1. Ag$_3$SO$_4$F (P$\bar{4}$3m): r2SCAN meta-GGA hole mass (harmonic mean over directions) 1.357 m_e